Simulation summary

According to revPBE, a (110)-oriented surface of NbP (I4₁md) (10.6 Å thick layer) (remark: doubtful: it includes the strain energy of another functional's geometry) has an E_surf of 2.02 J/m2.
At the r2SCAN+rVV10 level, a neutral vacant tungsten site in Ti₂WSi₆ (C222) (vs. pure elements, 36 atoms/cell) (remark: doubtful: it includes the strain energy of another functional's geometry) shows a ΔE_f of 3.74 eV.